{"formula": "Ir(100): cyclo[CCCH2CH2CCHCH2CH2]* → cyclo[CCCH2CH2CCCH2CH2]* + H*", "xc": "r2SCAN+rVV10//rev-vdW-DF2", "remark": "the same calculation in rev-vdW-DF2 missed its lab check", "energy barrier for the surface reaction from the adsorbed initial state [eV]": 0.20}